| Crystal | Symmetry | Theory | Energy of mixing from Ce2Pt2In and Ce2Cu2In in the P4/mbm structure [meV/atom] |
|---|---|---|---|
| Ce4Cu3PtIn2 | Amm2 | DFT (r2SCAN) | -14.13 |